Simulation summary

r2SCAN+rVV10 run on α-cristobalite SiO2(101) with 4.9 single silanols per nm², etch step (*O)3Si(CH3) + HCl(g) → (*O)3SiCl + CH4(g) (HCl replacing CH3), 1.63 nm² cell (remark: not checked against measurements) finished: adsorption energy before reaction (negative if bound) = -0.40 eV, reaction energy (from the separated reactants to the separated products) = -0.87 eV, reaction energy (from the separated reactants to the separated products, at the best site found) = -0.98 eV, reaction energy (from the separated reactants to the adsorbed products, before desorption) = -1.00 eV, desorption energy of the gaseous product = 0.13 eV
r2SCAN+rVV10 run on H-covered Si(111) with one adatom bound to each topmost Si, etch step (*Si)SiHCl2 + HF(g) → *SiH + SiHCl2F(g) (HF breaking the last Si-Si back bond), 1.15 nm² cell (remark: not checked against measurements) finished: adsorption energy before reaction (negative if bound) = -0.23 eV, reaction energy (from the separated reactants to the separated products) = -1.13 eV, reaction energy (from the separated reactants to the adsorbed products, before desorption) = -1.33 eV, desorption energy of the gaseous product = 0.20 eV
ωB97M-V//r2SCAN+rVV10 run on hydrogen-terminated (100) surface of Si0.5Ge0.5 (2×1 reconstruction, one H per dimer atom), reaction Si-H* + SiH(NMe2)3 → Si-SiH(NMe2)2* + HNMe2 (ligand exchange on a hydrogen-ended surface), 1.22 nm² cell (remark: not checked against measurements; one random arrangement of the alloy) finished: adsorption energy before reaction (negative if bound) = -0.71 eV, reaction energy (from the separated reactants to the separated products) = 0.07 eV, reaction energy (from the separated reactants to the adsorbed products, before desorption) = 0.21 eV